Simulation summary

Compound	Case	Method	Remark	Isotropic ⁶⁷Zn hyperfine coupling [MHz]	Principal ⁶⁷Zn hyperfine value (smallest in size) [MHz]	Principal ⁶⁷Zn hyperfine value (middle in size) [MHz]	Principal ⁶⁷Zn hyperfine value (largest in size) [MHz]
reduced-density amorphous InGaZnO4 (ρ = 5.53 g cm⁻³)	Zn atom (neighbours O at 2.01, 2.06, 2.11, 2.16 and 2.28 Å; nearest metal Zn at 2.91 Å; 5.28 Å from the defect) at an O vacancy holding one H (charge 0; as H on metal; the missing O was bonded to 1 In, 1 Ga and 2 Zn; nearest metals Ga at 1.9 Å, Zn at 2.0 Å, In at 2.2 Å, Zn at 2.7 Å and Ga at 3.5 Å)	LAK on r2SCAN geometries	not checked against measurements; a learned potential made the glass; it may ionize in a larger cell; the isotropic part lacks core polarization; this form is never the stable one in HSE06	27.6	26.5	26.9	29.3